DFT results

LiBaAs (P-6m2), -2.4% biaxial strain in the (0001) plane by RPBE → volume 27.6 Å³ per atom
zincblende InBi, +3% biaxial strain in the (110) plane, other dimensions held by LAK → calculated band gap 0.00 eV
Ga1 In3 Sb4 (P-43m) by PET-OMat-S (machine-learned potential) → Vickers hardness (empirical estimate) 2.785 GPa, longitudinal speed of sound in a polycrystal 3.382 km/s, transverse speed of sound in a polycrystal 1.854 km/s, elastic Debye temperature 188.4 K
CsBa2AsCl2 (P-6m2) by GW (G0W0 from PBE) → calculated band gap 1.77 eV
Si2GeO6 (C222), -1% uniaxial strain along [100] by GGA-PBEsol → longest distance from Si to its first shell of neighbours 1.620 Å, mean transverse strain 0.353 %
Hg1 In1 (R-3m), +2.4% biaxial strain in the (0001) plane, other dimensions held by r²SCAN (remark: doubtful: the k-mesh, or the interpolation on it, may be too coarse; without LO-TO splitting) → highest zone-center phonon 110 cm⁻¹
orthorhombic tridymite (SiO2) (C2221), +4.5% uniaxial strain along [010] by r²SCAN → electron effective mass 0.56 electron masses; vs experimental value: SiO2 (amorphous): electron mass = 0.5 m_e (film, tunnelling effective mass, thermally grown thin oxide, Fowler-Nordheim tunnelling)
wurtzite AlN by PBEsol+SOC (remark: doubtful: it includes the strain energy of another functional's geometry) → formation energy -1.52 eV per atom; vs experimental value: formation enthalpy = -318.6 kJ/mol (hexagonal)
Au1 Cl6 Cs2 Na1 (I4/mmm), +2.4% biaxial strain in the (110) plane by GGA-PBE → strain normal to the (110) plane -0.733 %
WGe2 (I4/mmm) by GGA-PBE → volume 15.4 Å³ per atom
S1 Sn6 (P-31c) by rev-vdW-DF2 (remark: doubtful) → density of states within about 0.4 eV of the Fermi level 0.501 states/eV per atom
Ge1 Hf2 O6 (C222) by HSEsol → calculated smallest direct gap 5.979 eV